Computed values

Calculations on an O atom (bonded to 2 In and 2 Ga at 1.88 to 2.29 Å) in amorphous In-Ga-Zn oxide (In:Ga:Zn = 2:3:1) (defect-free, quenched sample 5) with LAK on r²SCAN geometries (remark: such values missed their lab check; a learned potential made the glass) yield a quadrupole coupling C_Q of ¹⁷O of -2.51 MHz.
With transition-state theory on r²SCAN+rVV10, we obtain for the reaction Ge-Ge + HCl → Ge-Cl + H-Ge of one molecule with one Ge-Ge bond in glassy GeSe (typical homopolar bond of 2.5 Å, target Ge with 3 Se and 1 Ge neighbours, departing Ge with 4 Ge neighbours making 82°, 107°, 112° with the bond) (remark: not checked against measurements; a learned potential made the glass; other bonds change too; no tunnelling or back reaction) a log10 of the prefactor in s⁻¹ (including the zero-point term, 900 °C) of 13.8.
With rev-vdW-DF2, we obtain for the band of the C-C stretch of CH bonded to two C and Cu (mixed with the bend of CH bonded to two C and Cu; C-C stretch of CH bonded to two C; the higher in wavenumber of 2 such; one mode per cell) at the reacting site after the step RuCp2 → Ru(C5H5)* + C5H5* on adsorbate-free Cu(111) (cell covering 0.9 square nanometres) (remark: the product may have lower forms) a mean length of the stretching bonds of 1.434 Å.
With LAK on r²SCAN geometries, we obtain for an O atom (bonded to 4 In; 3.10 Å from the defect) at an O vacancy (charge +2; the missing O was bonded to 3 In; nearest metals In at 2.2 Å, In at 2.3 Å, In at 2.4 Å, In at 3.1 Å and In at 3.2 Å) in non-crystalline In₂O₃ (remark: such values missed their lab check; a learned potential made the glass) a quadrupole coupling C_Q of ¹⁷O of -2.29 MHz.
With LAK on r²SCAN geometries, we obtain for an O atom (bonded to 1 In and 3 Zn; 2.56 Å from the defect) at an O vacancy holding one H (charge -1; as H on metal; the missing O was bonded to 1 In and 3 Zn; nearest metals Zn at 1.5 Å, Zn at 1.9 Å, In at 2.2 Å, Zn at 2.7 Å and Zn at 2.9 Å) in In-Zn-O in the amorphous phase (In:Zn at. ratio 1:3) (remark: such values missed their lab check; a learned potential made the glass; it may ionize in a larger cell; metals trap two of the electrons, and in HSE06 such forms are almost never as stable as charge +1) a quadrupole coupling C_Q of ¹⁷O of 1.85 MHz.
With DFT-r2SCAN, we obtain for Sn solute atom at a CSL interface of Mo(110) and Ti(0001) (one solute per 1.05 nm² of interface, lattice-matched at 15:14 surface cells with a 0.4° twist, mismatch strain of 1.4% and -0.6% taken up by Ti) (remark: this method missed its lab check; an idealized interface, with no sites tried inside the Ti; the partner has distorted; a lower, rearranged form isn't counted; the host has moments that may be an artifact) a Rice-Wang change in the work of separation per solute atom (negative if embrittling) (solute on the Ti fracture surface) of -0.99 eV and a change in the work of separation per area (solute on the Ti fracture surface) of -0.15 J/m².
With rev-vdW-DF2, we obtain for the band of the antisymmetric C-H stretch of CH2 bonded to C and N (one mode per cell) at the reacting site after the step O-H* + Hf(NEt2)4 → O-Hf(NEt2)3* + HNEt2 on α-cristobalite SiO₂(101) slab bearing 4.9 single silanols (≡Si-OH) per square nanometer of surface (cell covering 1.6 square nanometres) (remark: not checked against measurements; the product may have lower forms) an infrared intensity (per cell, field normal to the surface) of 0.0 km/mol.
Calculations on a Ga atom (bonded to 4 O; to 5 O without the defect; 2.46 Å from the defect) at an O vacancy holding one H (charge +1; as H on metal; the missing O was bonded to 1 In and 2 Ga; nearest metals Ga at 1.9 Å, Ga at 2.5 Å, In at 2.6 Å, In at 2.9 Å and Ga at 3.6 Å) in In-Ga-O in the amorphous phase (In:Ga at. ratio 2:1) with DFT-r2SCAN (remark: not checked against measurements; a learned potential made the glass; without the cell's charged background, about 0.2 eV higher per unit of positive charge; with the core hole its sign may differ) yield an initial-state Ga 1s binding-energy shift (relative to its element's mean in the defect-free film) of 0.12 eV and an initial-state Ga 1s binding-energy shift (relative to the same atom without the defect) of 0.14 eV.
With DD-PBE0, we obtain for F interstitial in amorphous Ga-Zn-O (Ga:Zn = 1:2) (EF = E_CBM, μ = ½E(F₂)) (remark: a learned potential made the glass; not checked against measurements) a standard deviation over sites of the formation energy (charge -1) of 0.27 eV.
With B3LYP-D4/C-PCM, we obtain for the splitting of the Hf–N bond of HfF₃-NH₂ (a molecular model of the oxidised surface of hafnium nitride) on reaction with HF in water (3 additional explicit waters, etchant concentration 1 mol/L, via initial coordination of the entering group to the metal) (remark: this method missed its lab check; the metal has fewer neighbors than in many solids, so may react far more easily than its film; the metal may hold too few waters; ωB97M-V's barriers on metals are below measured ones) a Gibbs energy rise at 25 °C (between the two points that set ωB97M-V's barrier) of 51.7 kJ/mol.
Calculations on Mo thermal ALD on Mo(111) (precursor: Mo(C6H5C2H5)2, reactant: O₃) (doses: 10 Pa for 2 s then 100 Pa for 10 s, with 5 s purges, PhEt: ethylbenzene) with a mean-field microkinetic model on r²SCAN+rVV10//rev-vdW-DF2 (worse than guessing on published processes) (remark: this model missed its lab check; the growth of metal is probably false, as such processes give oxides; the precursor already loosens a ligand as it lands; the model has no sink for the precursor's carbon, so any that stays limits growth; saturation is unsure, as dense layers rebuild the surface; no growth of Mo, with solid MoO2 favoured; that may be false, as this functional puts deposition too far uphill; the lack of growth may be false, as a ligand can't leave in the model) yield a net Mo growth per cycle (200 °C) of 0.00 atoms/nm².
With CCSD(T)//ωB97X-D3(BJ), we obtain for the gas-phase ion-pair formation e⁻ + Te(SMe)2 → Te(SMe)⁻ + SMe⁺ (rearranged) + e⁻ (remark: not checked against measurements) a thermochemical threshold energy at 0 K of 8.02 eV.
With LAK ΔSCF on r²SCAN geometries, we obtain for an O atom (neighbours Zn at 1.95 Å (which has 4 O), Zn at 1.96 Å (4 O), Zn at 2.00 Å (4 O), Ga at 2.11 Å (5 O)) in Ga-Zn-O in the amorphous phase (Ga:Zn at. ratio 1:5) (quenched structure 3, no defects) (remark: not checked against measurements; a learned potential made the glass) a core-level O 1s binding-energy shift (relative to its element's mean in the defect-free film) of 0.15 eV.
With r²SCAN + harmonic transition-state theory, we obtain for Cl diffusing interstitially in Nb₄N₃ (I4/mmm) (Cl kicks out N and occupies its site en route, parallel to [001], the direction of fastest transport, in 1 bar Cl₂, dilute-solution approximation, ignoring compound precipitation) (remark: not checked against measurements; the small cell strains the saddle, raising its energy; a lower path may have been missed) a log10 of the permeability in atoms/(m s) (100 °C) of -72.1, a log10 of the permeability in atoms/(m s) (400 °C) of -32.0 and a log10 of the permeability in atoms/(m s) (800 °C) of -13.4.
Calculations on Mg on the Al site (Mg_Al) in AlGa₇As₈ (F4̄3m) (atomically ordered alloy, growth limit most favourable to defect formation, magnesium and aluminum chemical potentials of -1.28 and -1.19 eV, respectively, measured from the elements) with r²SCAN with HSE06 band edges (remark: not checked against measurements) yield a formation energy with Fermi level at valence band top (charge -1) of 1.15 eV and a formation energy with Fermi level in mid gap of 0.41 eV.
Calculations on an ordered monolayer of the thiol C8H18S (R-SH → RS* + H*, R = octyl, H* on a surface anion) on uncoated hexagonal La₂O₃ (0001) (2-molecule cell, 3.74 molecules/nm²) with r²SCAN+rVV10 on rev-vdW-DF2 geometries (remark: this kind of calculation missed its lab check; such changes were mostly too negative; includes a rearrangement of the surface) yield a change in work function on coating (the step in the vacuum level, with no band bending) of -0.38 eV.
Calculations on the reaction hfac* + CH3OH* → Hhfac* + CH3O* on Ir(100) (Hhfac: hexafluoroacetylacetone (enol), hfac: hexafluoroacetylacetonate) with RPBE//rev-vdW-DF2 yield an activation barrier from the separately adsorbed reactants of 0.83 eV.
Calculations on an unsupported nanowire of diameter 2.04 nm with its axis along [100], made of WSi₂ (I4/mmm) (78 atoms per unit cell, composition W₂₆Si₅₂) with PBEsol on rescaled r²SCAN geometries (remark: this method missed its lab check on elements' work functions) yield a work function of 4.60 eV.
With DFT-r2SCAN, we obtain for an O atom (bonded to 1 In and 2 Ga; 2.91 Å from the defect) at an O vacancy (charge +2; the missing O was bonded to 3 Ga; nearest metals Ga at 1.9 Å, Ga at 2.2 Å, Ga at 2.6 Å, In at 2.8 Å and Ga at 3.1 Å) in In-Ga-O in the amorphous phase (In:Ga at. ratio 1:2) (remark: such values missed their lab check; a learned potential made the glass; includes a lasting rearrangement of the glass; the sign means little, as η is near 1) a quadrupole coupling C_Q of ¹⁷O of -4.00 MHz and a field-gradient asymmetry η of 0.90.
Calculations on the etch step (*Ge)3GeCl + HF(g) → (*Ge)2GeClF + *GeH (HF breaking the Ge-Ge back bond) on Ge(111) capped by a monolayer of H, one on each topmost Ge (simulation cell with a 1.25 nm² cross-section parallel to the surface) with r²SCAN+rVV10 yield a Ge-F distance at the transition state (a bond that the reaction forms) of 1.99 Å, a Ge-H distance at the transition state (a bond that the reaction forms) of 1.75 Å, a F-H distance at the transition state (a bond that the reaction breaks) of 1.17 Å, a Ge-Ge distance at the transition state (a bond that the reaction breaks) of 3.09 Å and a lower bound on the transition state's imaginary frequency of 725 cm-1.
With G0W0@ωB97X-D3(BJ)//ωB97X-D3(BJ), we obtain for gaseous SiMe(OEt)3 (name: triethoxy(methyl)silane) a binding energy of occupied level 1 (counted from the highest, with levels of like energy grouped) of 10.4 eV, a binding energy of occupied level 2 (counted from the highest, with levels of like energy grouped) of 10.9 eV, a binding energy of occupied level 3 (counted from the highest, with levels of like energy grouped) of 11.3 eV, a binding energy of occupied level 4 (counted from the highest, with levels of like energy grouped) of 11.8 eV, a binding energy of occupied level 5 (counted from the highest, with levels of like energy grouped) of 12.4 eV and a binding energy of occupied level 6 (counted from the highest, with levels of like energy grouped) of 13.3 eV.
Calculations on the reaction N2* → 2 N* on Al/Ru-terminated RuAl(110) with r²SCAN+rVV10//rev-vdW-DF2 (remark: the same calculation in rev-vdW-DF2 missed its lab check; the slab's lower magnetic state isn't used) yield an activation barrier from the adsorbed reactant of 1.85 eV and an energy of the transition state relative to the gas-phase reactant of 0.86 eV.
With DFT-PBEsol, we obtain for polar orthorhombic (Pca21) Hf₀.₅Zr₀.₅O₂ with La on 9.38% of the cation sites and V on 9.38% of the cation sites (zero external stress, random alloy modelled by one Hf₁₃Zr₁₃La₃V₃O₆₄ SQS) (remark: not checked against measurements; the polar phase is strongly distorted) a mean optical permittivity of 5.51.
With G0W0@ωB97X-D3(BJ)//ωB97X-D3(BJ), we obtain for gaseous Sb(NH2) (name: amidoantimony) (remark: not checked against measurements; a ground state's spin is unsure) a binding energy of occupied level 1 (counted from the highest, with levels of like energy grouped) of 7.6 eV, a binding energy of occupied level 2 (counted from the highest, with levels of like energy grouped) of 8.4 eV, a binding energy of occupied level 3 (counted from the highest, with levels of like energy grouped) of 9.9 eV, a binding energy of occupied level 4 (counted from the highest, with levels of like energy grouped) of 10.8 eV, a binding energy of occupied level 5 (counted from the highest, with levels of like energy grouped) of 11.6 eV and a binding energy of occupied level 6 (counted from the highest, with levels of like energy grouped) of 12.6 eV.
With DFT-HSE06, we obtain for a near-interface V_Ga at Al₂O₃/Ga-terminated GaAs(001) (interface 1, upper (001) surface of GaAs, cation-terminated, adjoining Al₂O₃: site 0.1 Å within GaAs, bonded to 2 As + 3 O) (remark: one site in one model; includes a wider rearrangement of the stack; the defect moves or rebonds away from this site; not converged with the cell's size; this method missed its lab check; includes rebonding) a mass-weighted displacement ΔQ between the charge states (+1/-1) of 29.7 amu^½ Å.
Calculations on Na on the Ca site neighboring La on the Ca site (Na_Ca–La_Ca) in fluorite CaF₂ (global-minimum configuration found for each charge state) with DD-r²SCAN (remark: not checked against measurements) yield a relaxation volume (charge -1, Fermi level at the valence band top) of 15.4 Å³ and a relaxation volume (charge -1, Fermi level at the conduction band bottom) of 4.1 Å³.
With r²SCAN+rVV10//rev-vdW-DF2, we obtain for the surface reaction Ta(CH₃)₃Cl₂* → Ta(CH₃)₃Cl* + Cl* on aluminum-terminated Al₃Ta(110) precovered with 5.0 C₂H₅/nm² (1.4 nm² of surface per periodic cell) (remark: the same calculation in rev-vdW-DF2 missed its lab check on clean surfaces' barriers; the barrier may be too high, as the path starts above the reactants' lowest state; the layer rearranges into a higher form than its reference, and a lower one may exist; it binds differently on the clean surface) an energy of the transition state less that on the clean surface, both relative to the gas of 0.82 eV.
With r²SCAN ΔSCF on r²SCAN+rVV10 geometries, we obtain for a Hf atom (bonded to 4 I, and to 2 F of the surface) of intact adsorbed HfI4 on fluorinated monoclinic HfO₂(1̄11) with a surface F density of 18.3 × 10¹⁴ cm⁻² (adsorbed at a surface density of 0.76 × 10¹⁴ per cm²) (remark: its lab check passed, but had no case like this; the surface is metastable, as it has a lower form; its calibration, in a metal, may not carry over; at best metastable, as a reacted form is lower; a bond of the surface opens; less sure for a transition metal in a compound) a core-level Hf 4f7/2 binding energy (from the vacuum level of the adsorbate-free surface, calibrated to one measured line) of 23.01 eV.
With r²SCAN+rVV10, we obtain for indium-doped ZrO₂, antipolar orthorhombic phase (Pbca), 6.25% of cation sites doped, 1.56% of oxygen sites vacant as compensation (epitaxial constraint: polar phase (001), biaxial strain -2%, orientation of lowest energy for this phase, 1 SQS, Zr₃₀In₂O₆₃) (remark: not checked against measurements) a shortest edge of the pseudocubic cell of 4.968 Å, a middle edge of the pseudocubic cell of 5.164 Å and a longest edge of the pseudocubic cell of 5.271 Å.
With DFT-r2SCAN, we obtain for an O atom (neighbours In at 2.12 Å (which has 5 O), In at 2.16 Å (5 O), In at 2.20 Å (6 O), In at 2.24 Å (5 O); 2.73 Å from the defect) at an O vacancy holding one H (charge -1; as H on metal; the missing O was bonded to 4 In; nearest metals In at 2.1 Å, In at 2.1 Å, In at 2.5 Å, In at 2.6 Å and In at 2.8 Å) in amorphous In-Ga-Zn oxide (In:Ga:Zn = 3:1:1) (remark: such values missed their lab check; a learned potential made the glass; it may ionize in a larger cell; metals trap two of the electrons, and in HSE06 such forms are almost never as stable as charge +1) a quadrupole coupling C_Q of ¹⁷O of -2.88 MHz and a field-gradient asymmetry η of 0.53.
With r²SCAN-D4//ωB97X-D3(BJ), we obtain for the reactant complex of the gas-phase abstraction Si(CH3)3(N(CH3)2) + Cl → Si(CH2)(CH3)2(N(CH3)2) + HCl (spin multiplicity 2) (remark: not checked against measurements) an enthalpy at 298 K relative to the separated reactants of -124.2 kJ/mol.
With LAK on r²SCAN geometries, we obtain for an O atom (bonded to 1 In, 1 Ga and 1 Zn; 3.17 Å from the defect) at interstitial H (charge +1; as a hydroxyl; nearest metals Ga at 2.6 Å, In at 2.7 Å, In at 2.7 Å, Ga at 3.0 Å and Zn at 3.4 Å) in non-crystalline InGaZnO₄ (remark: such values missed their lab check; a learned potential made the glass; includes a lasting rearrangement of the glass) a quadrupole coupling C_Q of ¹⁷O of 3.75 MHz.